At the hybrid DFT (HSE06) level, a Si dangling bond (backed by two Si and one Ge, a model of the Pb1 centre) with added Cl near the interface of SiO2/Si0.75Ge0.25(001) interface with the Si0.75Ge0.25 strained to Si (1.0 Å into the Si0.75Ge0.25 from interface 1) (remark: one site in one model; the site was built around H, so may be tight; a lower structure may be missing; its depth differs with its charge; not checked against measurements) shows a binding energy (positive if bound) relative to a free Cl atom (charge 0 before and after) of 3.05 eV, a binding energy (positive if bound) relative to a free Cl atom (Fermi level at the VBM of Si0.75Ge0.25) of 3.05 eV, a binding energy (positive if bound) relative to a free Cl atom (Fermi level at mid-gap of Si0.75Ge0.25) of 3.05 eV and a binding energy (positive if bound) relative to a free Cl atom (Fermi level at the CBM of Si0.75Ge0.25) of 2.92 eV.
At the HISS level, an oxygen vacancy with Cl added, close to the interface between SiO2 and Si3N4 (0.2 Å into the amorphous Si3N4 from interface 1) (remark: one site in one model; the carrier is trapped on other atoms nearby; the defect moves or rebonds away from this site; not checked against measurements) shows a binding energy (positive if bound) relative to a free Cl atom (charge -1 before and after) of 3.19 eV and a binding energy (positive if bound) relative to a free Cl atom (Fermi level at the CBM of amorphous Si3N4) of 3.19 eV.